First-principles data

Compound & Case & Functional & Remark & Infrared intensity (per cell, field normal to the surface) [km/mol] \\
\hline
otherwise H-covered Si(110) & band of the Si-H stretch of SiH bonded to Ge and two Si (one mode per cell) at the reacting site after the step SiH2Cl2(g) → SiH2Cl* + Cl* (at two bonded surface atoms (bare Ge and bare Ge)), 1.3 nm² cell & r2SCAN+rVV10 & not checked against measurements; this method's intensities are noisy on Si and Ge, and weak ones by twofold or more; the product may have lower forms & 2.8 \\